As measured, Sn (I41/amd) has a Young's modulus of 49.9 GPa (cast). As measured, Sn (tetragonal, I41/amd) has a shear modulus of 18.4 GPa. According to GGA-PBE, lonsdaleite-type Sn has a Hill-averaged shear modulus GH of 21.73 GPa, an E_Hill of 53.90 GPa, an elastic stiffness constant C11 of 66.43 GPa, an elastic stiffness constant C12 of 21.80 GPa, an elastic stiffness constant C13 of 14.51 GPa and an elastic stiffness constant C33 of 76.98 GPa.

At the PET-OMat-S (machine-learned potential) level, PdRuSi₄ [R3̄m, rhombohedral] shows a B0 of 146 GPa.

According to r2SCAN+SOC, double perovskite ReSr₂LiO₆ [Fm3̄m, cubic] (+2% [111] uniaxial strain) has a conduction-band effective mass of 1.03 m_0.

According to r2SCAN+SOC, antiperovskite InSc₃N [Pm3̄m, cubic] ((001) plane strained biaxially by -4.5%, remaining dimensions unchanged) has a density of electronic states g(E) within roughly 0.2 eV on either side of the Fermi level of 0.409 states/eV per atom.

At the rVV10 level, Pb₂Sc₂CP₂ [P6̄m2, hexagonal] shows a calculated band-gap energy of 0.00 eV.

As measured, unstrained RuSrO3 (orthorhombic) has a saturation moment per atom of 0.28 μB (low temperature). According to r²SCAN, tetragonal RuSrO₃ [I4/mcm, tetragonal] (under biaxial strain of +0.5% in the (110) plane) has a magnetic moment of 0.40 Bohr magnetons per atom.

At the PBE+D3(BJ) level, Zn₅S₄Se [R3m, rhombohedral] (ε = -2.25% along [112̄0], all other strain components zero) shows a hole effective mass (harmonic mean over directions) of 0.413 m_0.

At the PBE+D3(BJ)-ATM level, MgZnAsF [P3m1] (at 6 GPa) shows an average volume per atom of 18.3 Å^3/atom.

According to GGA-PBE, Hf2NS [P4/mmm] has an average volume per atom of 14.5 Å^3/atom.

According to PBE+D3(BJ), MgCaCl₄ [C2/m, monoclinic] (+1% [010] uniaxial strain) (remark: without LO-TO splitting) has a highest optical phonon frequency at Γ of 314 cm-1.

At the PET-OMAD-S+D3(BJ) (machine-learned potential) level, Sb₄S₃Se₃ [Pm, monoclinic] (under biaxial strain of +2.4% in the (001) plane) shows an average volume per atom of 23.8 Å^3/atom.

At the GGA-PBE level, YVO3 [Pm-3m] shows a density of electronic states g(E) within roughly 0.2 eV on either side of the Fermi level of 0.544 states/eV per atom and a spin polarisation of the electronic states near the Fermi level of 22.93 %.